Relaxed structures from a DFT study of these cases:
- C on O's site with added H near the interface of amorphous Al2O3 on amorphous InGa3Zn2O8
- C on O's site near the interface of amorphous Al2O3 on amorphous InGa3Zn2O8

They can include metastable forms and reference structures, such as a clean host or a free molecule. Learned potentials proposed many of the starting structures, and made any amorphous part.

A periodic cell (Al52CGa30In10O157Zn20, charge +1, net moment 1 μB), relaxed in r2SCAN:
270
Lattice="11 0 0 0 11 0 0 0 25.3497" pbc="T T T"
Ga 8.356 3.927 0.203
O 7.857 9.381 0.205
O 0.277 9.91 0.28
In 2.499 3.92 0.426
Zn 7.542 0.323 0.711
Zn 3.572 0.705 0.692
O 5.583 7.203 0.665
Ga 5.534 5.242 0.939
Ga 9.577 9.107 0.92
Ga 3.454 7.362 0.981
O 3.679 5.484 1.143
O 8.937 5.501 1.11
O 5.772 3.206 1.193
In 10.983 6.207 1.241
O 1.526 7.739 1.179
O 8.99 2.86 1.577
O 0.361 0.997 1.747
O 2.976 2.319 1.684
Zn 10.935 2.881 1.7
O 3.291 10.135 1.748
Zn 1.445 9.707 1.902
O 8.985 10.571 2.124
O 6.265 0.373 2.192
O 0.781 4.491 2.325
O 9.879 7.825 2.33
Ga 6.051 2.125 2.615
Zn 8.302 6.471 2.711
O 6.028 5.543 2.765
O 3.956 7.854 2.758
Ga 10.301 0.387 3.147
O 7.245 8.057 3.052
Zn 8.693 3.772 3.21
Ga 5.633 7.311 3.318
Ga 2.829 2.045 3.468
Ga 3.875 9.922 3.462
In 7.298 10.057 3.488
O 0.4 9.86 3.62
O 7.322 2.522 3.889
O 4.662 2.582 3.866
Zn 4.793 4.612 3.872
O 0.973 6.765 3.86
Ga 10.722 8.101 3.971
Ga 1.285 4.868 4.068
O 2.877 0.386 4.161
O 10.07 1.892 4.242
O 8.767 5.329 4.249
Zn 2.822 7.176 4.281
O 5.432 9.851 4.45
O 1.77 3.001 4.589
O 3.139 5.257 4.649
O 8.693 10.735 4.925
O 2.977 8.937 5.035
Ga 8.375 1.606 5.147
O 5.207 7.283 5.155
Zn 1.619 10.355 5.153
Ga 5.506 2.529 5.562
O 5.959 4.324 5.592
O 10.141 8.091 5.692
Zn 10.801 2.959 5.797
O 0.588 4.79 5.84
Ga 4.617 8.894 5.982
O 6.708 1.235 6.051
In 7.903 5.071 6.16
O 8.826 2.968 6.425
Zn 4.907 5.899 6.385
In 2.517 3.938 6.51
Zn 10.867 6.422 6.648
In 9.23 9.665 6.714
O 4.093 2.451 6.772
O 0.811 10.329 6.856
O 4.572 10.5 7.054
O 7.2 9.276 7.33
Ga 6.367 10.892 7.252
O 1.044 2.54 7.413
O 9.257 5.85 7.466
O 6.412 6.069 7.64
O 3.745 5.133 7.722
O 1.381 7.128 7.678
Zn 1.677 0.738 7.795
O 4.298 8.119 7.794
O 9.08 0.403 7.992
Ga 1.005 8.845 7.997
In 8.154 2.291 8.387
Ga 4.536 1.945 8.483
O 10.216 9.065 8.633
O 6.232 1.173 8.654
Zn 3.03 6.73 8.717
Ga 3.969 9.819 8.744
In 6.26 7.875 8.792
Ga 5.541 4.875 8.91
O 3.239 0.771 9.035
O 7.216 4.033 9.106
Ga 0.457 2.84 9.158
Zn 8.854 5.217 9.206
O 2.2 9.452 9.253
O 9.74 3.311 9.496
O 0.432 0.955 9.735
O 4.597 3.344 9.667
Ga 9.79 10.921 9.689
O 1.697 4.072 9.794
O 4.902 6.354 9.903
O 5.449 9.666 9.913
O 7.872 7.342 9.988
Ga 9.589 7.972 10.005
Zn 6.528 0.287 10.44
O 10.186 6.287 10.367
Zn 2.033 0.044 10.51
O 8.4 0.997 10.503
Ga 3.192 3.389 10.832
O 2.346 6.973 10.801
O 9.868 9.51 11.104
In 0.859 5.465 11.183
In 9.159 2.659 11.552
Zn 7.816 6.285 11.672
Ga 4.349 6.455 11.685
O 5.501 0.993 11.945
O 2.945 10.033 11.85
O 0.067 3.43 12.024
O 3.586 4.763 12.048
O 8.279 4.474 12.141
Ga 2.227 8.363 12.053
Ga 1.616 2.203 12.191
O 6.052 6.83 12.366
Zn 4.726 10.263 12.432
C 0.597 0.653 12.903
O 10.33 0.866 12.892
Ga 9.825 9.03 12.912
O 8.46 7.784 13.002
O 3.612 7.593 13.055
O 0.611 8.26 13.057
Ga 6.24 1.859 13.338
O 0.615 5.576 13.272
O 8.112 2.018 13.561
O 6.065 3.65 13.641
Ga 6.704 8.066 13.567
Zn 4.206 4.17 13.732
O 6.231 9.896 13.702
O 1.103 10.845 13.722
Al 7.861 4.1 13.814
Al 0.165 3.994 13.885
O 1.408 2.705 13.959
Al 0.666 6.971 14.3
O 9.578 9.939 14.507
O 9.523 3.978 14.591
Ga 9.331 0.856 14.686
O 7.483 5.59 14.791
Al 3.739 7.482 14.886
O 5.48 1.332 15.023
O 4.211 5.672 15.034
O 5.772 7.566 15.136
O 3.322 9.312 15.102
O 2.087 6.751 15.247
Al 1.912 10.383 15.236
Al 6.338 10.786 15.272
O 10.311 7.209 15.366
O 3.319 3.388 15.464
Al 1.531 2.467 15.745
Al 5.876 5.741 15.661
O 10.515 1.849 15.826
O 0.844 4.232 15.752
Al 2.55 5.073 15.819
Al 8.751 6.434 15.769
O 7.925 0.306 15.897
O 2.315 0.906 15.964
Al 9.924 8.916 16.007
Al 4.796 2.638 16.137
O 8.256 8.152 16.142
O 0.623 9.573 16.122
Al 9.784 3.483 16.377
O 5.835 4.061 16.47
O 5.71 9.749 16.511
Al 6.593 8.177 16.787
Al 4.045 9.337 16.775
O 8.986 5.101 16.936
O 8.105 2.782 16.955
O 4.015 7.61 16.965
O 6.688 6.321 17.21
Al 7.333 4.333 17.395
Al 7.947 1.122 17.498
O 4.363 1.87 17.627
O 2.605 5.24 17.568
O 2.858 10.175 17.628
O 1.6 2.53 17.709
Al 1.136 9.569 17.847
Al 2.721 0.999 17.904
Al 2.88 6.91 18.127
O 10.379 3.424 18.164
O 10.225 9.064 18.161
O 1.437 7.898 18.255
O 6.553 0.53 18.368
O 9.412 0.771 18.428
Al 1.259 4.286 18.356
Al 10.968 1.766 18.519
O 6.891 8.487 18.508
O 0.929 0.196 18.578
O 0.176 5.677 18.581
Al 9.521 5.003 18.962
Al 7.299 6.779 18.962
Al 10.792 7.38 18.982
O 7.566 4.711 19.104
O 9.045 6.802 19.079
Al 5.176 1.487 19.211
Al 9.521 10.241 19.359
Al 6.408 9.957 19.518
O 4.693 9.316 19.557
O 3.418 0.908 19.654
O 3.527 6.736 19.735
O 6.014 2.84 20.129
O 1.963 4.207 20.057
O 6.01 6.388 20.109
O 0.53 1.901 20.226
O 8.043 10.145 20.241
Al 1.052 0.154 20.478
Al 6.187 4.637 20.539
O 5.705 0.397 20.645
Al 4.93 7.797 20.565
O 2.132 9.718 20.569
O 9.855 4.661 20.684
O 0.224 7.46 20.695
Al 3.823 10.432 20.672
Al 3.011 5.461 20.82
O 10.509 10.328 20.78
Al 1.377 3.005 21.25
O 4.431 4.555 21.379
O 6.321 8.689 21.378
Al 6.626 1.74 21.492
Al 1.772 8.137 21.531
Al 0.113 5.79 21.565
O 3.658 8.202 21.838
O 8.307 2.324 21.947
O 1.879 6.241 21.915
Al 7.689 9.592 21.891
O 7.243 4.848 22.024
Al 8.911 4.159 22.127
O 2.755 2.426 22.25
O 1.073 0.416 22.268
O 0.515 3.987 22.395
O 3.952 10.899 22.488
Al 10.691 10.188 22.599
Al 4.194 3.364 22.668
O 9.163 9.054 22.717
O 7.161 0.122 22.823
O 5.678 2.419 22.843
O 9.852 6.009 22.794
O 0.884 8.833 23.031
Al 2.543 0.812 23.053
O 5.069 6.403 23.342
Al 6.635 5.768 23.421
Al 4.269 7.915 23.447
Al 8.528 1.4 23.473
Al 5.427 10.825 23.515
Al 9.321 7.468 23.551
O 10.012 0.484 23.877
O 9.307 3.704 23.91
O 7.632 7.128 23.995
O 5.485 9.136 24.049
Al 0.072 3.975 24.067
O 4.091 3.491 24.423
O 2.961 8.045 24.616
O 2.139 0.554 24.707
Al 5.739 2.588 24.773
O 6.685 4.598 24.809
Al 1.127 8.409 24.782
O 5.147 0.857 24.91
O 7.554 1.917 24.868
O 0.95 5.183 24.989
O 10.333 7.719 24.989
Al 6.648 8.213 25.037
O 0.559 2.611 25.079
Al 0.435 0.767 25.24

A periodic cell (Al52CGa30In10O157Zn20, charge +4), relaxed in r2SCAN:
270
Lattice="11 0 0 0 11 0 0 0 25.3497" pbc="T T T"
Ga 8.291 3.868 0.225
O 7.774 9.362 0.236
O 0.252 9.888 0.288
In 2.488 3.882 0.405
Zn 7.254 0.261 0.64
O 5.549 7.141 0.647
Zn 3.567 0.693 0.721
Ga 9.525 9.125 0.9
Ga 5.507 5.198 0.991
Ga 3.446 7.304 0.991
O 8.878 5.455 1.101
O 5.762 3.189 1.205
O 3.648 5.432 1.162
In 10.931 6.194 1.215
O 1.51 7.71 1.194
O 9.024 2.821 1.562
O 0.363 1.002 1.731
O 2.951 2.3 1.713
Zn 10.964 2.885 1.654
Zn 1.455 9.653 1.872
O 3.279 10.172 1.862
O 8.945 10.527 2.171
O 6.225 0.391 2.326
O 9.814 7.801 2.282
O 0.705 4.505 2.351
Ga 6.027 2.172 2.674
Zn 8.234 6.456 2.671
O 5.978 5.506 2.831
O 3.941 7.79 2.792
Ga 10.273 0.411 3.085
O 7.198 8.011 3.137
Zn 8.753 3.788 3.151
Ga 5.593 7.262 3.431
Ga 2.803 2.05 3.494
In 7.303 10.015 3.522
O 0.364 9.859 3.559
Ga 3.893 9.964 3.55
O 4.614 2.661 3.903
O 7.312 2.659 3.897
O 0.872 6.756 3.918
Ga 10.637 8.116 3.903
Zn 4.726 4.694 4.014
Ga 1.17 4.851 4.097
O 10.024 1.863 4.246
O 8.762 5.326 4.222
O 2.956 0.443 4.335
Zn 2.724 7.151 4.251
O 1.702 2.982 4.609
O 5.438 9.726 4.551
O 3.031 5.25 4.77
O 2.956 8.906 5.011
Zn 1.544 10.287 5.032
O 8.615 10.755 5.023
Ga 8.288 1.613 5.079
O 5.179 7.08 5.287
Ga 5.368 2.544 5.614
O 10.046 8.178 5.607
Zn 10.82 2.832 5.819
O 5.855 4.317 5.79
O 6.544 1.188 5.882
O 0.451 4.761 5.858
Ga 4.556 8.726 5.968
In 7.902 4.974 6.078
O 8.751 2.877 6.451
In 2.38 4.013 6.54
Zn 10.826 6.545 6.507
Zn 4.845 5.83 6.783
In 9.251 9.707 6.766
O 1.053 10.562 6.821
O 3.971 2.387 6.853
O 4.397 10.411 7.109
Ga 6.197 10.88 7.087
Zn 2.413 0.907 7.154
O 7.191 9.354 7.248
O 1.458 7.362 7.285
O 1.106 2.466 7.388
O 9.227 5.867 7.356
O 4.425 7.888 7.772
O 6.512 5.882 7.856
Ga 1.106 9.049 7.853
O 3.381 5.143 8.024
O 9.428 0.317 8.204
In 8.349 2.111 8.382
O 10.348 8.839 8.409
O 6.266 1.137 8.532
Ga 4.585 1.986 8.633
Zn 2.661 6.88 8.686
In 6.524 7.86 8.653
Ga 4.09 9.499 8.736
Zn 9.444 4.994 8.993
O 2.974 1.249 9.054
Ga 0.81 2.56 9.224
O 2.343 9.473 9.206
O 10.052 3.112 9.343
Ga 6.199 4.847 9.355
O 7.714 3.87 9.504
O 4.957 3.45 9.63
O 5.617 9.483 9.735
Ga 9.798 7.936 9.897
Ga 9.877 0.025 10.004
O 1.78 3.95 9.988
Ga 3.54 4.567 10.039
O 8.021 7.533 9.982
O 4.96 6.026 10.14
Zn 6.602 0.071 10.301
O 10.314 6.208 10.255
Zn 2.471 0.126 10.499
O 8.32 1.021 10.501
O 0.536 1.052 10.499
O 2.104 7.008 10.614
O 10.089 9.474 10.989
O 4.935 0.734 11.121
In 8.717 3.021 11.316
In 0.875 5.338 11.279
Zn 8 6.649 11.734
O 3.447 4.924 11.945
Ga 4.574 6.433 11.97
Ga 2.116 8.31 11.959
O 2.718 10.046 11.997
C 4.772 1.558 12.086
O 10.659 3.384 12.076
O 8.17 4.828 12.168
O 3.653 2.095 12.287
Ga 0.356 1.656 12.358
O 6.189 7.101 12.381
Ga 9.975 9.387 12.946
O 10.148 0.434 12.988
O 3.605 7.664 12.972
O 8.526 8.171 12.976
O 0.585 8.283 13.064
Zn 4.241 9.768 13.159
O 7.935 2.337 13.255
O 0.545 5.536 13.286
Ga 6.136 2.07 13.431
Zn 3.898 3.847 13.486
O 5.9 3.893 13.749
Ga 6.808 8.258 13.666
O 1.134 2.447 13.811
Al 7.788 4.202 13.776
O 6.112 10.022 13.758
Al 0.034 3.949 13.898
Al 0.628 6.978 14.295
O 9.421 3.948 14.651
Ga 9.518 0.661 14.815
O 7.502 5.662 14.796
O 9.721 9.83 14.771
O 3.394 9.302 14.861
O 4.153 5.704 15.001
Al 3.74 7.517 15.028
O 5.462 1.412 15.096
O 5.779 7.58 15.131
O 2.059 6.784 15.234
O 3.231 3.344 15.337
Al 6.243 10.841 15.364
Al 5.84 5.668 15.54
O 10.336 7.105 15.451
Al 1.455 2.413 15.636
O 0.859 4.178 15.593
Al 2.529 5.065 15.721
Al 2.249 10.208 15.735
O 7.891 0.363 15.834
Al 8.755 6.388 15.831
O 2.291 0.904 15.917
O 10.499 1.823 15.921
Al 4.711 2.689 16.136
O 8.295 8.101 16.217
Al 10.021 8.783 16.161
O 0.757 9.436 16.211
Al 9.649 3.425 16.407
O 5.758 4.072 16.485
O 5.675 9.708 16.578
Al 6.617 8.119 16.747
O 8.016 2.766 17.015
O 8.93 5.057 16.995
O 3.942 7.647 17.033
O 6.642 6.279 17.202
Al 7.239 4.338 17.417
Al 7.907 1.092 17.493
O 2.541 5.178 17.493
O 2.887 10.148 17.477
O 4.325 1.9 17.64
Al 4.348 9.239 17.648
O 1.561 2.513 17.674
Al 2.693 1.048 17.896
Al 1.128 9.496 17.963
Al 2.818 6.802 18.118
O 10.349 3.396 18.155
O 10.23 9.015 18.184
Al 1.213 4.244 18.333
O 6.524 0.475 18.378
O 9.399 0.716 18.389
O 1.44 7.848 18.391
Al 10.949 1.731 18.464
O 6.789 8.435 18.51
O 0.956 0.166 18.554
O 0.144 5.649 18.581
Al 9.48 4.967 18.947
Al 7.248 6.719 18.958
Al 10.747 7.323 19.04
O 7.507 4.678 19.131
O 8.996 6.775 19.088
Al 5.163 1.464 19.213
O 4.606 9.282 19.421
Al 9.509 10.223 19.363
O 3.388 0.855 19.623
Al 6.427 9.904 19.591
O 3.536 6.664 19.714
O 1.942 4.176 20.032
O 0.505 1.871 20.191
O 6.017 2.746 20.186
O 6.001 6.338 20.158
O 8.05 10.148 20.265
Al 1.039 0.145 20.474
O 2.118 9.698 20.536
O 5.608 0.301 20.622
Al 6.172 4.562 20.554
Al 4.901 7.701 20.569
O 9.832 4.646 20.677
Al 3.812 10.429 20.712
Al 2.997 5.404 20.813
O 0.149 7.424 20.754
O 10.514 10.287 20.767
Al 1.353 2.974 21.219
O 6.263 8.745 21.229
O 4.411 4.491 21.374
Al 1.728 8.117 21.523
Al 6.626 1.61 21.56
Al 0.096 5.743 21.584
O 3.649 8.23 21.797
O 1.876 6.229 21.893
Al 7.646 9.584 21.912
O 8.301 2.294 21.95
O 7.218 4.8 22.044
Al 8.877 4.131 22.09
O 2.722 2.389 22.232
O 1.043 0.396 22.265
O 0.514 3.968 22.377
O 3.908 10.884 22.522
Al 10.657 10.174 22.597
Al 4.174 3.298 22.655
O 9.126 9.029 22.725
O 7.04 0.076 22.768
O 5.64 2.339 22.87
O 9.835 5.906 22.856
O 0.864 8.822 23.03
Al 2.5 0.798 23.066
O 5.042 6.402 23.261
Al 6.591 5.735 23.417
Al 4.22 7.895 23.429
Al 9.296 7.421 23.539
Al 5.393 10.798 23.525
Al 8.716 1.673 23.576
O 10.032 0.508 23.906
O 9.307 3.537 23.9
Al 0.07 3.971 24.048
O 7.598 7.103 23.971
O 5.455 9.093 24.023
O 4.063 3.419 24.421
O 2.934 8.009 24.624
O 2.148 0.517 24.73
Al 5.725 2.566 24.772
O 6.646 4.568 24.806
Al 1.099 8.383 24.777
O 7.532 1.927 24.887
O 5.211 0.78 24.997
O 0.924 5.17 24.996
O 10.3 7.704 24.979
Al 6.604 8.166 25.024
O 0.6 2.604 25.052
Al 0.437 0.745 25.238

A periodic cell (Al52CGa30In10O157Zn20, charge +3, net moment 1 μB), relaxed in r2SCAN:
270
Lattice="11 0 0 0 11 0 0 0 25.3497" pbc="T T T"
Ga 8.246 3.917 0.227
O 7.769 9.395 0.204
O 0.23 9.921 0.271
In 2.442 3.923 0.414
Zn 7.351 0.315 0.613
O 5.494 7.184 0.586
Zn 3.546 0.706 0.699
Ga 9.513 9.139 0.885
Ga 5.474 5.245 0.952
Ga 3.408 7.349 0.976
O 3.619 5.475 1.142
O 8.861 5.5 1.068
O 5.758 3.234 1.185
In 10.907 6.226 1.192
O 1.476 7.741 1.17
O 8.96 2.865 1.571
O 2.958 2.325 1.669
Zn 10.895 2.882 1.68
O 0.348 1.012 1.753
O 3.249 10.154 1.783
Zn 1.413 9.685 1.873
O 8.952 10.581 2.092
O 6.222 0.406 2.222
O 0.713 4.51 2.275
O 9.808 7.828 2.277
Ga 6.036 2.168 2.62
Zn 8.227 6.451 2.677
O 5.992 5.555 2.768
O 3.925 7.829 2.762
O 7.197 8.038 3.019
Ga 10.254 0.4 3.12
Zn 8.714 3.788 3.202
Ga 2.821 2.023 3.438
Ga 5.594 7.312 3.381
In 7.299 10.043 3.423
Ga 3.882 9.909 3.468
O 0.355 9.857 3.586
O 4.629 2.629 3.865
O 7.304 2.602 3.883
Zn 4.778 4.662 3.93
O 0.894 6.781 3.863
Ga 10.632 8.107 3.909
Ga 1.18 4.878 4.004
O 2.969 0.409 4.243
O 10.034 1.903 4.224
O 8.759 5.348 4.242
Zn 2.749 7.165 4.279
O 5.46 9.708 4.412
O 1.702 2.949 4.535
O 3.046 5.234 4.594
O 8.668 10.745 4.881
O 3.001 8.916 5.017
Zn 1.59 10.291 5.033
Ga 8.333 1.612 5.095
O 5.185 7.134 5.219
Ga 5.449 2.516 5.555
O 9.981 8.105 5.603
O 5.923 4.291 5.677
Zn 10.822 2.862 5.823
O 0.482 4.758 5.759
O 6.629 1.169 5.886
Ga 4.657 8.809 5.937
In 7.992 5.013 6.163
In 2.435 3.949 6.33
O 8.818 2.923 6.433
Zn 10.837 6.481 6.513
Zn 5.001 5.809 6.608
In 9.187 9.677 6.667
O 4.022 2.387 6.814
O 1.131 10.646 6.823
O 4.562 10.46 6.977
Zn 2.501 0.96 7.154
O 1.371 7.485 7.156
Ga 6.347 10.92 7.168
O 1.192 2.533 7.441
O 7.212 9.318 7.358
O 9.384 5.747 7.5
O 3.411 5.213 7.654
O 6.6 5.905 7.719
O 4.519 8.061 7.764
Ga 1.069 9.127 7.832
O 9.304 0.39 7.909
Zn 2.857 7.111 8.258
In 8.437 2.234 8.425
O 6.359 1.245 8.545
Ga 4.689 2.057 8.593
O 10.332 9.088 8.564
Ga 4.137 9.798 8.708
In 6.471 7.832 8.825
O 3.452 0.763 8.966
O 2.382 9.309 9.17
Ga 0.745 2.602 9.252
Ga 6.257 4.877 9.262
Zn 9.451 5.084 9.279
O 4.824 3.633 9.505
O 7.727 3.899 9.5
Ga 3.332 4.727 9.482
Ga 9.938 10.864 9.649
O 10.084 3.203 9.703
O 5.592 9.632 9.886
O 0.516 0.851 9.953
O 5.4 6.291 10.045
O 8.123 7.264 9.996
Ga 9.842 7.901 9.961
O 1.848 3.82 10.13
O 2.816 6.43 10.07
Zn 2.132 10.925 10.214
Zn 6.737 0.227 10.279
O 8.521 0.964 10.329
O 10.685 6.316 10.274
O 9.974 9.471 11.03
In 1.312 5.611 11.359
Ga 4.329 6.834 11.549
In 8.947 2.621 11.569
O 3.276 0.258 11.757
Zn 7.744 6.378 11.754
O 5.915 0.821 11.858
O 3.658 8.599 11.981
Zn 5.02 10.085 12.119
C 2.889 1.416 12.249
O 8.334 4.544 12.209
O 3.23 5.544 12.38
O 5.97 7.043 12.449
O 3.71 2.252 12.658
O 10.16 1.325 12.772
Ga 9.842 9.067 12.819
Ga 0.986 1.305 12.883
O 8.454 7.849 13.016
O 0.624 8.176 13.012
Ga 2.261 9.145 13.027
O 0.348 5.475 13.232
Ga 5.976 1.926 13.27
O 5.889 3.756 13.549
Zn 4.005 4.247 13.513
O 7.882 2.168 13.614
Ga 6.72 8.143 13.698
O 1.429 10.671 13.699
Al 7.715 4.098 13.82
O 6.206 9.908 13.8
O 1.072 2.779 13.955
Al 0.002 4.11 14.232
Al 0.591 6.903 14.251
O 9.574 10.07 14.338
Ga 9.236 1.005 14.533
O 9.346 4.025 14.736
O 3.1 9.087 14.736
O 7.396 5.646 14.766
O 5.355 1.372 15
O 4.142 5.739 15.158
O 2.018 6.728 15.208
O 5.685 7.597 15.228
O 10.227 7.201 15.294
Al 3.714 7.514 15.334
Al 6.199 10.829 15.323
O 3.178 3.422 15.431
Al 1.97 10.351 15.443
Al 5.824 5.739 15.656
Al 1.419 2.537 15.761
O 0.786 4.329 15.843
Al 2.529 5.082 15.84
Al 8.688 6.411 15.775
Al 9.836 8.966 15.758
O 7.847 0.312 15.865
O 10.375 1.898 15.874
O 2.212 0.999 15.95
Al 4.672 2.674 16.087
O 8.209 8.192 16.08
O 0.478 9.592 16.126
O 5.755 4.07 16.447
Al 9.556 3.426 16.491
O 5.543 9.752 16.572
Al 6.566 8.219 16.77
O 8.853 5.103 16.996
O 7.948 2.765 17.062
O 3.873 7.696 17.141
O 6.618 6.344 17.226
O 2.724 10.152 17.323
Al 7.875 1.069 17.491
Al 7.191 4.332 17.454
O 4.291 1.893 17.601
O 2.531 5.248 17.597
O 1.5 2.574 17.717
Al 4.207 9.352 17.659
Al 2.621 1.041 17.847
Al 0.949 9.562 17.851
O 10.275 3.441 18.205
Al 2.719 6.875 18.219
Al 1.14 4.317 18.349
O 1.355 7.934 18.323
O 10.178 9.082 18.332
O 6.479 0.485 18.385
O 9.35 0.774 18.436
Al 10.895 1.776 18.513
O 6.798 8.509 18.509
O 0.905 0.214 18.556
O 0.077 5.726 18.565
Al 9.431 5.035 18.971
Al 7.202 6.782 18.973
Al 10.679 7.418 19.042
O 7.457 4.718 19.148
O 8.938 6.819 19.125
Al 5.11 1.485 19.191
O 4.556 9.326 19.411
Al 9.459 10.285 19.42
O 3.348 0.853 19.573
Al 6.383 9.956 19.595
O 3.437 6.751 19.798
O 1.855 4.256 20.067
O 5.921 6.381 20.124
O 0.471 1.909 20.216
O 5.959 2.784 20.161
O 7.989 10.228 20.299
Al 0.996 0.176 20.483
Al 6.115 4.602 20.546
O 5.551 0.345 20.625
Al 4.849 7.747 20.601
O 2.073 9.744 20.564
O 9.805 4.692 20.683
O 0.146 7.449 20.75
Al 3.763 10.463 20.721
O 10.456 10.369 20.822
Al 2.934 5.453 20.867
Al 1.304 3.018 21.237
O 6.227 8.781 21.22
O 4.361 4.53 21.364
Al 6.584 1.655 21.544
Al 1.692 8.17 21.541
Al 0.067 5.787 21.599
O 3.614 8.324 21.815
O 8.26 2.35 21.936
Al 7.598 9.633 21.927
O 7.174 4.857 22.022
O 1.839 6.28 21.966
Al 8.838 4.194 22.09
O 2.688 2.44 22.227
O 1.01 0.454 22.279
O 0.467 4.006 22.394
O 3.871 10.944 22.521
Al 10.618 10.237 22.624
Al 4.138 3.345 22.655
O 9.081 9.077 22.734
O 6.995 0.131 22.765
O 9.776 5.955 22.841
O 5.612 2.404 22.853
O 0.82 8.874 23.033
Al 2.466 0.852 23.071
O 5.01 6.467 23.177
Al 6.551 5.791 23.395
Al 4.194 7.953 23.432
Al 9.254 7.469 23.534
Al 5.354 10.854 23.522
Al 8.685 1.733 23.558
O 9.987 0.558 23.916
O 9.264 3.585 23.894
O 7.555 7.152 23.956
O 5.431 9.149 24.013
Al 0.029 3.995 24.062
O 4.029 3.483 24.413
O 2.902 8.054 24.609
O 2.108 0.568 24.728
Al 5.686 2.61 24.759
O 6.61 4.623 24.779
Al 1.072 8.423 24.769
O 7.502 1.975 24.866
O 5.155 0.85 24.962
O 0.896 5.21 24.967
O 10.271 7.737 24.965
Al 6.578 8.221 25.016
O 0.542 2.635 25.073
Al 0.407 0.779 25.254
